First-principles data

At the r2SCAN level, the 121Sb Mössbauer spectrum of MnSb4O6Cl2 (space group P212121) shows an average isomer shift relative to InSb of -4.51 mm/s.

According to r2SCAN, 119Sn Mössbauer spectroscopy of Sr₉Sn₃N₂ (space group No. 164) has a mean isomer shift δ with respect to CaSnO₃ or SnO₂ of 1.83 mm/s.